{"formula": "Te4Se5", "sg": "P1, no. 1", "case": "(100) biaxial strain, ε = +1.5%", "xc": "PBEsol", "energy relative to the unstrained cell [meV/atom]": 2.200, "mean in-plane stress, positive in tension [GPa]": 0.879}
{"formula": "Sr2SiCO6", "sg": "R32", "case": "+2% biaxial strain in the (0001) plane", "xc": "PBE", "energy relative to the unstrained cell [meV/atom]": 3.915, "mean in-plane stress, positive in tension [GPa]": 2.049}
{"formula": "KTaO3", "sg": "Pm-3m", "case": "-3.6% biaxial strain in the (001) plane, other dimensions held", "xc": "SCAN", "energy relative to the unstrained cell [meV/atom]": 63.87, "mean in-plane stress, positive in tension [GPa]": -25.29}
{"formula": "ordered In0.5Ga0.5S0.5Se0.5", "case": "2D form, biaxially strained in plane by +3%", "xc": "PBEsol", "energy relative to the unstrained cell [meV/atom]": 13.40, "mean in-plane stress, positive in tension [N/m]": 2.120}
{"formula": "Si2CGe", "sg": "P3m1, no. 156", "case": "(0001) biaxial strain, ε = -0.5%", "xc": "PET-OMAD-S (machine-learned potential)", "energy relative to the unstrained cell [meV/atom]": 0.336, "mean in-plane stress, positive in tension [GPa]": -0.706}
{"formula": "ordered In0.75Al0.25Sb", "sg": "Pm, no. 6", "case": "-1% axial strain in the [100] direction", "xc": "PBE", "energy relative to the unstrained cell [meV/atom]": 0.527, "uniaxial stress, positive in tension [GPa]": -0.474}
{"formula": "In3B3P5As", "sg": "P3m1", "case": "+2% uniaxial strain along [0001]", "xc": "MACE-MPA-0 (machine-learned potential)", "energy relative to the unstrained cell [meV/atom]": 2.750, "uniaxial stress, positive in tension [GPa]": 2.244}
{"formula": "10H-ZnS", "sg": "P63mc, no. 186", "case": "-2% axial strain in the [1-100] direction", "xc": "Stillinger-Weber (force field)", "energy relative to the unstrained cell [meV/atom]": 1.688, "uniaxial stress, positive in tension [GPa]": -1.425}
{"formula": "Cr3MnSi4", "sg": "R3, no. 146", "case": "(0001) biaxial strain, ε = -1.6%", "xc": "MACE-MPA-0 (machine-learned potential)", "energy relative to the unstrained cell [meV/atom]": 7.188, "mean in-plane stress, positive in tension [GPa]": -5.856}
{"formula": "hexagonal GaP", "case": "(10-10) biaxial strain, ε = -2%", "xc": "LDA", "energy relative to the unstrained cell [meV/atom]": 10.16, "mean in-plane stress, positive in tension [GPa]": -4.068}
{"formula": "B2NP", "sg": "Cm, no. 8", "case": "+2.4% axial strain in the [001] direction", "xc": "PBEsol+D3(BJ)", "energy relative to the unstrained cell [meV/atom]": 6.190, "uniaxial stress, positive in tension [GPa]": 9.145}
{"formula": "24R-SiC", "case": "-1.5% biaxial (0001) strain at constant perpendicular cell length", "xc": "Vashishta (force field)", "energy relative to the unstrained cell [meV/atom]": 8.307, "mean in-plane stress, positive in tension [GPa]": -8.960}